First-principles data

crystal	space group	functional	result
CaNiSb	F-43m	DFT-r2SCAN	width of the energy window containing the central 80% of the filled nickel d-orbital weight 1.92 eV
EuWO₄Cl	C2/m	DFT-r2SCAN	D_calc 5.61 g/cc; cohesive energy Ec 5.85 eV atom⁻¹
AgCO₃	C2/m	optB86b-vdW	formation energy from the elements -0.83 eV atom⁻¹
Ba₂Cd(BO₃)₂	R-3m	PBEsol, harmonic	lowest zone-centre optic phonon wavenumber calculated with PBEsol (negative when imaginary) 59 cm^-1; ω_max(Γ) (PBEsol, no NAC) 1202 cm^-1; lowest phonon frequency at cell-doubling q-points (PBEsol, negative if imaginary) 38 cm^-1; most negative phonon frequency (PBEsol, 0 if no imaginary modes) 0 cm^-1; PBEsol highest phonon frequency ω_max 1309 cm^-1; ⟨ωph⟩ from PBEsol 419 cm^-1